First-principles data

r2SCAN+rVV10 predicts that isopropoxodimethylaluminium adsorbed on a full inhibitor layer of acetylacetone (enol) (bound by Hacac → C5H7O2* + ½ H2; 2.7 per nm²), less one molecule per cell, on bare Cu(111) slab (in-plane cell area 1.48 nm²) has a d_min(O_molecule–Cu_surface) of 2.16 Å, a minimum interatomic distance between Al of the adsorbed molecule and O of the inhibitor layer of 1.86 Å, a height of the precursor's Al relative to the undisturbed layer's topmost non-H atom of -0.4 Å and a net molecular charge in the adsorbed state (Bader partitioning) of 0.04 e.